First-principles data

r2SCAN gives the Y-Ag-Au compound Y₆Ag₅Au (space group Cmmm) an yttrium 4d density of states at the Fermi energy per eV per yttrium atom of 0.79, a silver 4d density of states at the Fermi energy per eV per silver atom of 0.059 and a gold 5d density of states at the Fermi energy per eV per gold atom of 0.078.